Computed values

the product complex of the gas-phase silylation Ru(acac)2(CO)2 + SiH2Cl2 → Ru(SiHCl2)(acac)(CO)2 + Hacac (singlet; Hacac: acetylacetone (enol), acac: acetylacetonate) was studied in ωB97X-D3(BJ), where its interatomic distance R(Ru-O) for the bond cleaved during the reaction equals 2.31 angstrom, its MBO of the Ru–O bond that breaks in the reaction equals 0.17, its interatomic distance R(H-Si) for the bond cleaved during the reaction equals 5.30 angstrom, its MBO of the H–Si bond that breaks in the reaction equals 0.00, its d(Ru–Si) for the bond formed by the reaction equals 2.29 angstrom and its MBO of the Ru–Si bond that forms in the reaction equals 1.03.